DFT results

When the H-transfer step from adsorbed CH2CHCH to the Cu(111) surface, CH2CHCH* → CH2CCH* + H* is calculated with r2SCAN+rVV10//rev-vdW-DF2 (remark: the same calculation in rev-vdW-DF2 missed its lab check), the forward activation barrier from the adsorbed reactant is 1.24 eV.
We ran transition-state theory on HSE06-D3(BJ)//r2SCAN+rVV10 on tricarbonyl(trimethylenemethane)ruthenium adsorbed on a full inhibitor layer of aniline (bound by aniline + OH* → C6H6N* + H2O; 4.2 per nm²), less one molecule per cell, on model native oxide of Cu: Cu2O(100), bridging OH coverage 5.6 per nm² (1.43 nm² supercell, gas pressure 10 Pa) (remark: not checked against measurements; with estimated vibrations) and found that its lg θeq for molecular adsorption at 250 °C, with no reactions considered is -8.0.
When the reaction [I]* + HfCl4 → Cl* + [I]HfCl3* at a full inhibitor layer of iodoethane (bound by EtI → C2H5* + I*; 1.7 per nm²), less one molecule per cell, on amorphous HfO2 with 6.7 OH per nm² (1.19 nm² cell, gas at 10 Pa) is calculated with transition-state theory on HSE06-D3(BJ)//r2SCAN+rVV10 (remark: not checked against measurements; one patch of a glass that a learned potential made; with estimated vibrations), the log10 of the forward rate constant from the adsorbed state (s⁻¹) at 250 °C is -8.3.
When 4H-SiC (P63mc) with a substitutional In concentration of 1.3×10²¹/cm³ (2.78% of C lattice sites) (ordered array of neutral impurities on hexagonal (h) sites, 4 nearest-neighbor Si, pure host's r2SCAN lattice, local symmetry 3m, spin-orbit coupling neglected) is calculated with r²SCAN (remark: not checked against measurements; another form is close in energy, and other methods may prefer it), the calculated mean energy of the lowest majority-spin impurity band in the gap (above the valence band edge) is 1.09 eV, the calculated bottom of the lowest majority-spin impurity band in the gap (above the valence band edge) is 0.88 eV, the calculated top of the lowest majority-spin impurity band in the gap (above the valence band edge) is 1.19 eV, the electron filling of the lowest-lying majority-spin impurity band within the bandgap is 100 %, the share on In of the lowest majority-spin impurity band in the gap is 33 % and the share on In's neighbors of the lowest majority-spin impurity band in the gap is 27 %.
We ran harmonic transition-state theory on rev-vdW-DF2 on OSiO* → SiO* + O* on the Al-terminated RuAl(100) surface (remark: this method missed its lab check on barriers) and found that its decadic logarithm of the forward rate coefficient in s⁻¹ at 200 °C is -2.1, its decadic logarithm of the forward rate coefficient in s⁻¹ at 300 °C is 0.5, its decadic logarithm of the forward rate coefficient in s⁻¹ at 400 °C is 2.2 and its log10 of the reverse rate constant in s⁻¹ at 300 °C, per site at unit coverages is 8.8.
When electron-impact dissociative attachment of BH2Br gas forming BHBr and H⁻ is calculated with PBE0-D3(BJ)//ωB97X-D3(BJ) (remark: not checked against measurements), the Eth (thermochemical, 0 K) is 3.67 eV.
We ran r²SCAN on an O atom (neighbours Zn at 1.96 Å (which has 4 O), Zn at 1.98 Å (4 O), In at 2.06 Å (5 O), Zn at 2.34 Å (5 O)) in a-InZnO (In:Zn = 1:3) (defect-free, melt-quenched sample 4) (remark: not checked against measurements; a learned potential made the glass) and found that its initial-state O 1s core-level shift (CLS) from the mean O binding energy in the defect-free film is 0.02 eV.
When polar orthorhombic (Pca21) HfO2 with Al on 6.25% of the cation sites and compensating vacancies on 1.56% of the O sites ((111) film at +1% biaxial strain, one quasi-random Hf30Al2O63 cell, lowest unconstrained path found for polarization reversal in 32 formula units) is calculated with DFT-LDA (remark: not checked against measurements), the polarization switching barrier is 44.5 meV per formula unit.